DFT results

Task: estimate the PBEsol ΔSCF on r2SCAN+rVV10 geometries result for an S atom (bonded to 2 H, and to Al of the surface; donating 2 H bonds to F) of intact adsorbed H2S on F-covered AlN(0001) (3 F per 4 topmost Al) (coverage 1.00 per nm²) (remark: not checked against measurements; the slab has an unscreened polarization field; a bond of the surface opens).
Answer: core-level S 2p3/2 binding-energy shift (relative to S bonded to 2 H in gaseous H2S) -0.14 eV